Au1 Ga1 Sc1 (#186), +0.8% biaxial strain parallel to (0001) by LAK => calculated E_gap 0.00 eV